Simulation summary

* TiCoNi2Al2 (Amm2): EAM (force field) mean atomic volume 14 Å3/atom
* Co2AlO4 (Imma, #74): PBE+U mean atomic volume 10 Å3/atom
* Ti3InN (Pm-3m, #221): SevenNet-l3i5 (machine-learned potential) mean atomic volume 15 Å3/atom
* Ga6N5P (P3m1), +2% biaxial strain in the (0001) plane: PET-MAD-S 1.6 (machine-learned potential) mean atomic volume 13 Å3/atom